Simulation summary

At the ωB97M-V//ωB97X-D3(BJ) level, the I⁻ + MnI$_{2}$ dissociation channel of isolated MnI$_{3}$⁻ (remark: not checked against measurements) shows a dissociation energy at 0 K of 2.39 eV.
According to PBEsol on r²SCAN+rVV10 geometries, a tetragonal PbZr$_{0.5}$Ti$_{0.5}$O$_{3}$(001) thin film (space group P4mm) with aluminum (001) top and bottom electrodes shorted together (17 cation planes thick, ending in (Zr,Ti)O2, ordered alloy, fcc Al strained to fit the film, abrupt single-domain model) (remark: the same calculation in r2SCAN+rVV10 missed its lab check; carriers spilled into the film in r2SCAN+rVV10, so barriers and fields reflect a pinned band edge, not the interface; includes any change in the interface's bonding) has a change in the electron barrier on polarization switching (pointing away from the electrode minus toward it) of -0.68 eV.
According to DFT-r2SCAN, Mo on the Si site at the coincidence interface between tetragonal MoSi$_{2}$(110) and Ti-terminated TiN(111) (substituting on the most compressed Si site, one antisite atom per 0.71 nm², matched at 4:9 surface cells, rotated by 0.1°, TiN strained by 0.9% and 0.6%) (remark: not checked against measurements; an idealized interface, with no sites tried inside the TiN) has a segregation energy from a substitutional site in bulk MoSi2 (negative if bound) of -0.98 eV.
At the rev-vdW-DF2 level, the reaction Ru(CH3CH)Cp(CO)2* → RuCp(CO)2* + CH3CH* on Ru(0001) (remark: the barrier may be too low, as DFT didn't follow the whole path) shows a Ru-C distance in the transition state (breaking bond) of 2.50 Å, a magnitude of the transition state's imaginary frequency (rigid slab) of 102 cm-1, a net Bader charge on the adsorbate in the transition state of -1.19 e and a zero-point correction to the forward barrier of -0.04 eV.
According to LAK on r²SCAN geometries, an In atom (bonded to 5 O; to 6 O without the defect; 2.83 Å from the defect) at interstitial H (charge +1; as a hydroxyl; nearest metals Ga at 2.3 Å, Zn at 2.4 Å, Zn at 2.6 Å, In at 2.8 Å and In at 2.8 Å) in amorphous InGaZnO4 (remark: such values missed their lab check, which had only other elements; a learned potential made the glass; includes a lasting rearrangement of the glass) has a quadrupole coupling C_Q of ¹¹⁵In of 240 MHz.
At the r²SCAN+rVV10 level, H$_{2}$ on an otherwise clean Pt(111) surface (molecular adsorbate, areal density 0.94 nm⁻²) (remark: at best metastable, as a reacted form is lower in r2SCAN+rVV10) shows a net Bader charge on the adsorbate of 0.00 e and a work function change on adsorption of -0.07 eV.
At the DFT-r2SCAN level, Ag at an interstitial site in magnesium oxide shows a Bader charge of the Ag atom (defect charge +3) of 0.83 e, a Bader charge of the Ag atom (defect charge +2) of 0.59 e, a Bader charge of the Ag atom (defect charge +1) of 0.23 e, a Bader charge of the Ag atom (defect charge 0) of -0.19 e and a Bader charge of the Ag atom (defect charge -1) of -0.60 e.
At the rev-vdW-DF2 level, NH-covered Mo(321) (simulation cell of 1.11 nm² in the surface plane) (remark: the surface itself rearranges; a forced packing, past saturation) shows a work function (21.6 per nm²) of 3.77 eV and a mean Bader charge per adsorbate (21.6 per nm²) of -0.82 e.